Computed values

AcFI2, Te_{I} center in a sheet, site fraction 1/18 by HSE06 => conduction band minimum below the vacuum level 5.52 eV
ordered In0.6Ga0.4N (R3m) by r2SCAN => a-axis length 3.391 angstrom, c lattice constant 41.84 angstrom
Cu2Tl2GeTe4 (Fmm2) by r2SCAN => a-axis length 11.68 angstrom, length of lattice vector b 12.29 angstrom, c lattice constant 7.074 angstrom
SrScIn (P4/nmm), (100) surface, 12.3 Å film by PBEsol => electron work function 3.19 eV